| Crystal | Case | Functional | Length of its Si-Ge bond to the surface (before the kick) [Å] | Mean Si-Cl bond length within the group (before the kick) [Å] | Total Bader charge of the group (before the kick) [e] |
|---|---|---|---|---|---|
| Si0.5Ge0.5(100)-(2×1), with one H on each dimer atom, then modified (added HCl: 2.4 per nm²) | recoil ejection of SiCl3 from the surface, kick along the outward normal to the group SiCl3 as a whole, which has 1 Si-Ge bond to the surface and whose Si lies 1.08 Å below the highest atom, 1.22 nm² cell at 0 K | r2SCAN | 2.36 | 2.05 | -0.08 |